Calculated properties

When Ni5Al(10-10) (P-62m) (7.4 Å film) is calculated with DFT (LDA), the density of states within about 0.2 eV of the Fermi energy is 1.609 states/eV per atom, the spin polarisation near the Fermi level is -54.15 % and the maximum local spin moment is 0.352 μB. When the (110) surface of Sr3MgIn2 (P4/mmm) (8.6 Å film) is calculated with r2SCAN+SOC, the density of states within about 0.2 eV of the Fermi energy is 0.935 states/eV per atom. We ran hybrid DFT (HSE06) on Ag3Cu(10-10) (R-3m) (8.1 Å film) and found that its density of states within about 0.2 eV of the Fermi energy is 0.230 states/eV per atom. When Rh4Al(110) (I4/m) (16.9 Å film) is calculated with DFT (r2SCAN), the density of states within about 0.2 eV of the Fermi energy is 1.054 states/eV per atom. We ran DFT (r2SCAN) on Pt8Pd(110) (I4/mmm) (17.6 Å film) and found that its density of states within about 0.2 eV of the Fermi energy is 1.736 states/eV per atom. When Ir4CoAl5(110) (P4/mmm) (8.4 Å film) is calculated with BEEF-vdW, the density of states within about 0.2 eV of the Fermi energy is 0.467 states/eV per atom and the spin polarisation near the Fermi level is -11.08 %. We ran SG4 on Mg4IrPtAl2(11-20) (P-6m2) (6.5 Å film) (remark: doubtful) and found that its density of states within about 0.2 eV of the Fermi energy is 0.523 states/eV per atom. We ran DFT (r2SCAN) on Ni3Sn4 (R-3m) and found that its density of states within about 0.2 eV of the Fermi energy is 0.360 states/eV per atom. When TaRhCoZn(110) (F-43m) (4.2 Å film) is calculated with DFT (LDA), the density of states within about 0.2 eV of the Fermi energy is 0.557 states/eV per atom and the maximum local spin moment is 0.001 μB. When TiIr5 (Cmmm) is calculated with HISS, the density of states within about 0.2 eV of the Fermi energy is 0.554 states/eV per atom. When NbNiSn(110) (F-43m) (6.3 Å film) is calculated with r2SCAN+rVV10, the density of states within about 0.2 eV of the Fermi energy is 0.553 states/eV per atom. We ran hybrid DFT (HSE06) on the (11-20) surface of Sn3P4 (R-3m) (6.1 Å film) and found that its density of states within about 0.2 eV of the Fermi energy is 0.198 states/eV per atom. When a (110)-oriented film of PdCuZnAl (about 11 Å thick, with In for the outermost Al) is calculated with hybrid DFT (HSE06), the density of states within about 0.2 eV of the Fermi energy is 0.267 states/eV per atom. We ran DFT (PBEsol) on Mo2CrRuN4 (P3m1) and found that its density of states within about 0.2 eV of the Fermi energy is 0.605 states/eV per atom. We ran DFT (r2SCAN) on YTi2Co3 (P4/mmm) and found that its density of states within about 0.2 eV of the Fermi energy is 0.767 states/eV per atom. When MgHf3N(110) (Cmcm) (12.5 Å film) is calculated with HSE12s, the density of states within about 0.2 eV of the Fermi energy is 0.618 states/eV per atom. We ran DFT (PBEsol) on Nb2W8Mo(001) (C2/m) (13.7 Å film) and found that its density of states within about 0.2 eV of the Fermi energy is 0.747 states/eV per atom. We ran hybrid DFT (HSE06) on BaMg2AuZn(100) (I4mm) (4.5 Å film) and found that its density of states within about 0.2 eV of the Fermi energy is 0.504 states/eV per atom. When the (101) surface of Hf2AgZn2 (P4/mbm) (10.2 Å film) is calculated with optB88-vdW, the density of states within about 0.2 eV of the Fermi energy is 0.816 states/eV per atom. We ran DFT (PBEsol) on Y3BiTe2(010) (C2/m) (13.0 Å film) and found that its density of states within about 0.2 eV of the Fermi energy is 0.607 states/eV per atom. When CaRhZn(010) (Pnma) (13.1 Å film) is calculated with r2SCAN+rVV10, the density of states within about 0.2 eV of the Fermi energy is 0.409 states/eV per atom. When MgRh2In (Fm-3m) is calculated with hybrid DFT (HSE06), the density of states within about 0.2 eV of the Fermi energy is 0.263 states/eV per atom and the average electron speed at the Fermi level is 8.996 10⁵ m/s. We ran rev-vdW-DF2 on Sb3Se4 (C2/m) and found that its density of states within about 0.2 eV of the Fermi energy is 0.333 states/eV per atom. When the (110) surface of MgAg2Cu (Fm-3m) (11.1 Å film) is calculated with SOGGA, the density of states within about 0.2 eV of the Fermi energy is 0.335 states/eV per atom.